## thermal ALD of rhodium films on the Rh(111) substrate from the amidinate [Rh(Me-amd)(CO)2] with consecutive O3 and H2 steps, doses: 10 Pa for 2 s then 100 Pa for 10 s then 100 Pa for 10 s, with 5 s purges, Me-amd: N,N'-dimethylacetamidinate
a mean-field microkinetic model on r2SCAN+rVV10//rev-vdW-DF2 (worse than guessing on published processes) results
remark: this model missed its lab check; depends on steps whose barriers are unknown; the model has no sink for the precursor's carbon, so any that stays limits growth; the slab's lower magnetic state isn't used; self-limited growth
net Rh growth per cycle (300 °C): 3.1 atoms/nm²